Calculated properties

At the DFT (r2SCAN) level, orthorhombic Ga6Fe6Ho [Immm] shows a volume of 14.1 Å³ per atom.